{"formula": "diamond (carbon)", "case": "substitutional N atom (N_{C}), q = -1", "xc": "DFT (PBEsol)", "remark": "from a small supercell, whose images affect the defect strongly", "on-site IFC of N (softest axis) [eV/Å²]": 22.4, "middle eigenvalue of the on-site force-constant matrix of N [eV/Å²]": 52.6, "on-site spring constant k_max of nitrogen in the direction of greatest stiffness [eV/Å²]": 52.6}
{"formula": "indium gallium zinc oxide (ZnInGaO4)", "sg": "R3m, rhombohedral", "case": "N incorporated on the O sublattice (N_{O}), ordered model, O site coordinated by 3 Ga and 1 Zn, charge state -1", "xc": "hybrid DFT (HSE06)", "remark": "its small supercell probably lowers the symmetry", "on-site IFC of N (softest axis) [eV/Å²]": 7.2, "middle eigenvalue of the on-site force-constant matrix of N [eV/Å²]": 27.5, "on-site spring constant k_max of nitrogen in the direction of greatest stiffness [eV/Å²]": 27.6}
{"formula": "aluminum antimonide (AlSb)", "case": "N incorporated on the Sb sublattice (N_{Sb}), zero net charge", "xc": "hybrid DFT (HSE06)", "onsite force constant Φ_ii of the nitrogen atom along any direction [eV/Å²]": 9.9}
{"formula": "α-beryllium oxide", "case": "N incorporated on the O sublattice (N_{O}), q = -1", "xc": "hybrid DFT (HSE06)", "on-site IFC of N (softest axis) [eV/Å²]": 29.9, "middle eigenvalue of the on-site force-constant matrix of N [eV/Å²]": 31.1, "on-site spring constant k_max of nitrogen in the direction of greatest stiffness [eV/Å²]": 31.1}
{"formula": "gallium nitride (GaN)", "xc": "DFT (r2SCAN)", "on-site IFC of N (softest axis) [eV/Å²]": 19.4, "middle eigenvalue of the on-site force-constant matrix of N [eV/Å²]": 19.4, "on-site spring constant k_max of nitrogen in the direction of greatest stiffness [eV/Å²]": 19.5}
{"formula": "aluminum nitride (AlN)", "xc": "DFT (r2SCAN)", "on-site IFC of N (softest axis) [eV/Å²]": 21.3, "middle eigenvalue of the on-site force-constant matrix of N [eV/Å²]": 22.4, "on-site spring constant k_max of nitrogen in the direction of greatest stiffness [eV/Å²]": 22.4}
{"formula": "magnesium oxide (MgO)", "case": "N incorporated on the O sublattice (N_{O}), q = -1", "xc": "DFT (PBEsol)", "onsite force constant Φ_ii of the nitrogen atom along any direction [eV/Å²]": 18.4}
{"formula": "gallium phosphide (GaP)", "case": "N incorporated on the P sublattice (N_{P}), zero net charge", "xc": "hybrid DFT (HSE06)", "onsite force constant Φ_ii of the nitrogen atom along any direction [eV/Å²]": 12.9}
{"formula": "rutile GeO2", "sg": "P42/mnm", "case": "N on O's site, neutral, 1 unpaired electron", "xc": "hybrid DFT (HSE06)", "on-site IFC of N (softest axis) [eV/Å²]": 9.8, "middle eigenvalue of the on-site force-constant matrix of N [eV/Å²]": 23.1, "on-site spring constant k_max of nitrogen in the direction of greatest stiffness [eV/Å²]": 33.4}